First-principles data

We ran PBEsol on Al substituting for In (site 1 of 5) in In5GaP4Sb2 [Pm] (1 in 10) and found that its substitution energy E_sub is -0.48 eV.